DFT results

| formula | space group | method | Ag RMS displacement per axis at 0 K [Å] | V RMS displacement per axis at 0 K [Å] | As RMS displacement per axis at 0 K [Å] | O RMS displacement per axis at 0 K [Å] |
|---|---|---|---|---|---|---|
| VAgAsO6 | C2/c | r²SCAN | 0.037 | 0.042 | 0.036 | 0.054 |